Computed values

compound & symmetry & case & method & remark & m$_e$* [m_e] \\
\hline
BaLi2O2 & I41/amd & - & PBEsol+D3 & - & 0.41 \\
AuLa$_2$LiO$_2$TeS & Pmm2 & superlattice, 1/1 stacking & WC & - & 0.28 \\
TiGeO$_4$ & I4$_1$/amd & - & MS2 & - & 3.12 \\
Nb$_2$KCsN$_4$ & F$\bar{4}$3m & - & HSE06 & - & 0.36 \\
In$_2$BrCl & Pmmn & superlattice, 2/2 stacking & r2SCAN & doubtful & 0.27 \\
ScSeF & P4/nmm & - & PBEsol & - & 0.47 \\
Cu$_2$Rb$_2$SSe & Amm2 & - & PBEsol & - & 0.36 \\
SnMgSbAs & Cc & - & SCAN & - & 0.06 \\